Calculated properties

Al₂In₃P₅ [C2/m], Zn substituting for Al, substitution level 1/6 / r2SCAN / density of states N(E) averaged over approximately EF ± 0.4 eV 0.419 states/eV per atom
BaCuLaS₃(010) surface [P2₁/m], t_film = 4.1 Å / HSE12s / calculated VBM–CBM gap 2.80 eV
C₃Hf₅Si₂ [C2/m], neutral missing Si atom, pure-element reservoirs, 30-atom supercell / PBEsol / defect formation enthalpy ΔHf 2.56 eV
InLa₂Pd₂ [P4/mbm], neutral Pd antisite on the In site, 30-atom simulation cell / vdW-DF / density of states N(E) averaged over approximately EF ± 0.4 eV 0.650 states/eV per atom
IrSnY(001) surface [Pnma], t_film = 15.9 Å / r2SCAN / density of states N(E) averaged over approximately EF ± 0.2 eV 0.560 states/eV per atom
BaCo₄P₄Y(101) surface [P4/mmm], t_film = 10.6 Å / r2SCAN / density of states N(E) averaged over approximately EF ± 0.2 eV 0.538 states/eV per atom
TiVCrMn [P4mm], (110) surface, 10.2 Å film / SevenNet-0 (machine-learned potential) / specific surface energy 2.44 J/m^2
2H-Te₂W, Sc substituting for W, substitution level 1/8 / r²SCAN+rVV10 (remark: doubtful) / net spin magnetization integrated over the cell 0.333 μB / largest single-site spin moment (m_max) 0.084 μB
O₄TaW [Cm], free-standing 2D crystal, 1L / r²SCAN+D3(BJ) / average nearest-neighbor distance 2.037 angstrom / vertical distance between the top and bottom atoms 2.385 angstrom / cell parameter a 2.884 angstrom / b-axis lattice constant 5.013 angstrom
MgIr4Zn2Ga [P4/mmm], Ge substituting for Ga, 1 in 4 / r²SCAN+SOC / density of states N(E) averaged over approximately EF ± 0.4 eV 0.489 states/eV per atom
MoSiTa [P6̄2m] / PBEsol / formation energy per atom -0.58 eV per atom
Sc3BiTe2 [I4/mmm], (100) surface, 8.3 Å film / PBEsol / specific surface energy 0.82 J/m^2
BaCuO₇Si₂Sr [P2₁] / r2SCAN / V/N 14.5 Å³ per atom
InGeS3, Zn substituting for In in a sheet, 1 in 8 / PBEsol / electron work function 6.23 eV
Cr3NbTi2N6 [P3m1], neutral Cr vacancy (site 2 of 3), 48-atom cell / PBEsol+DMFT / maximum long-time d-shell magnetic moment in the paramagnetic phase 2.755 μB / maximum equal-time d-shell moment 3.011 μB
A15 GeNb₃, K substituting for Nb, substitution level 1/24 / SevenNet-0 (machine-learned potential) / substitution energy E_sub 4.24 eV
AgAuIn(110) surface [I4mm], t_film = 7.6 Å / PBEsol / specific surface energy 0.60 J/m^2
As₂Be₂Sb₂SiSn [P1] / r2SCAN / Sb–neighbour distance averaged over the 4 closest atoms 2.579 angstrom
Sr3GeO [Pnma], (100) surface, 3.5 Å film / HSE06 / calculated VBM–CBM gap 0.35 eV
orthorhombic LaO₄Ta, H substituting for O (site 3 of 4), substitution level 1/16 / PBEsol / cell parameter a 3.952 angstrom / b-axis lattice constant 14.68 angstrom / c-axis length 5.509 angstrom / ⟨dNN⟩ at the dopant site 1.935 angstrom / relative change in mean atomic volume -1.325 %
N₄TaTi₄V₃ [I4mm] / PBEsol (remark: doubtful: the cell and its end members may not have kept one structure) / mixing energy relative to TiVN and TiTaN in the P4/nmm structure 33.82 meV per atom
RhSbV(110) surface [F4̄3m], t_film = 10.6 Å / WC / magnetization M 0.33 μB/atom
BeZnCuGaSe4 [I-4] / LDA / hole effective mass (harmonic mean over directions) 0.267 mₑ
Ca₂Hf₃O₈(100) surface [C2/m], t_film = 10.5 Å / LDA / E_vac − E_CBM 0.93 eV
AuBa₂Se [Cmcm], Cl substituting for Se, substitution level 1/8 / PBEsol / density of states N(E) averaged over approximately EF ± 0.4 eV 0.602 states/eV per atom
CaRu2As2 [I4/mmm], (100) surface, 8.3 Å film / LDA (VWN) (remark: doubtful: it includes the strain energy of another functional's geometry) / specific surface energy 1.76 J/m^2
Co₄NiRu(010) surface [Amm2], t_film = 3.8 Å / HSE06 / calculated VBM–CBM gap 0.00 eV
AlMoNiTa(110) surface [F4̄3m], t_film = 6.5 Å / LDA / electron work function 4.47 eV
Ba2Zn2SiSn [P-6m2], (11-20) surface, 6.7 Å film / LDA (remark: doubtful: it includes the strain energy of another functional's geometry) / specific surface energy 1.00 J/m^2
CaAg2ZnF8 [C2/m], neutral Cu interstitial, 24-atom cell, from the pure elements / MACE-MPA-0 (machine-learned potential) / defect formation enthalpy ΔHf -1.24 eV
TiS2 [I41/amd], Fe substituting for Ti, 1 in 8 / SOGGA (remark: doubtful: the moment doesn't fit the electron count, so bands are partly filled on this k-mesh) / net spin magnetization integrated over the cell 1.892 μB / largest single-site spin moment (m_max) 1.554 μB
W2S3Se [Pc] / HSE06+D3 / V/N 18.6 Å³ per atom